First-principles data

orthorhombic BaSrTi2O6 (BST50) (space group Pmm2)
functional: DFT (r2SCAN)
electron band mass: 0.70 m_0

tetragonal Pb2ZrSnO6 (space group P4mm)
functional: DFT (PBE)
electron band mass: 0.44 m_0

hexagonal Pb6Se5Te (space group P-6m2)
functional: DFT (LDA)
electron band mass: 0.20 m_0

trigonal SnSi5 (space group P3m1)
functional: DFT (r2SCAN)
remark: doubtful: the gap is so narrow that the bands may be inverted
electron band mass: 0.28 m_0

Sc2In2GaN5 (space group R3m), -0.5% biaxial strain in the (0001) plane
functional: DFT (PBEsol)
electron band mass: 0.36 m_0

monoclinic ordered Hf0.25Ti0.75O2 (space group Cm)
functional: DFT (PBEsol)
remark: doubtful
electron band mass: 2.51 m_0

hexagonal LaYH6O6 (space group P-6), +2.4% biaxial strain in the (0001) plane
functional: DFT (r2SCAN)
electron band mass: 0.60 m_0

rhombohedral AgCrSSe (space group R3m)
functional: PBEsol+U
electron band mass: 0.36 m_0

tetragonal Sr2TiPbO6 (space group P4/mmm)
functional: DFT (PBEsol)
electron band mass: 0.21 m_0

tetragonal copper mercury iodide, -2.4% biaxial strain in the (100) plane
functional: DFT (LDA)
electron band mass: 0.16 m_0

rhombohedral LaFeO3 (space group R-3c), -1.5% biaxial strain in the (0001) plane
functional: DFT (PBE)
electron band mass: 1.38 m_0

tetragonal BaCaTi2O6 (space group P4mm), +2% uniaxial strain along [110]
functional: DFT (PBE)
remark: doubtful
electron band mass: 0.68 m_0

cubic K2TaPO6 (space group Fm-3m)
functional: DFT (LDA)
electron band mass: 0.71 m_0

CsLiTa2O6 (space group Fm-3m)
functional: DFT (PBEsol)
electron band mass: 0.39 m_0

orthorhombic LiBiZr2S6 (space group Pmm2)
functional: DFT (PBEsol)
electron band mass: 0.56 m_0

orthorhombic ordered CdS0.5Se0.5 (space group I212121), +1% biaxial strain in the (001) plane
functional: DFT (r2SCAN)
electron band mass: 0.12 m_0